Computed values

MoSeTe, freestanding sheet, bilayer, one layer rotated by 180°, Te directly above Se by DFT-r2SCAN (remark: doubtful) => CBM depth below vacuum 5.02 eV
cubic BaTiO3 by DFT-PBEsol => average electron effective mass 0.57 m_e [observed: BaTiO3 (P4mm): electron mass 6.5 m_e (n-type)]